Calculated properties

C in place of Si at the interface of ScSi(010) on Si(001), 1.69×10¹⁴ per cm² by HSE06 (remark: another sort of site lies lower; a lone dopant may differ; an idealized interface; the same calculation in r2SCAN failed its lab check) → energy difference ΔE for Si-site substitution in bulk-like Si, measured from the main interface site 0.56 eV, energy at the substitutional site in the third Si atomic layer relative to the main interface site 0.45 eV, energy with respect to the main interfacial site when replacing Si in the first atomic layer of silicon 0.00 eV, E(interstitial at interface) − E(main interface site) -0.52 eV, energy for Si-site substitution in the ScSi interior with respect to the main interfacial site 1.41 eV
LaCuO₂(011̄2)/AlN(101̄0) interface by r²SCAN+rVV10 with HSE06 band edges → valence band offset Ev(LaCuO₂) − Ev(AlN) 0.27 eV, conduction band offset Ec(LaCuO₂) − Ec(AlN) -1.56 eV